Calculated properties

knock-on displacement of Hg in InAs at a strain of −2% by PBEsol -> volume change due to lattice relaxation around the pair -19.4 Å^3
knock-on displacement of Al in GaSb at a strain of +1.3% by PBEsol -> volume change due to lattice relaxation around the pair -8.09 Å^3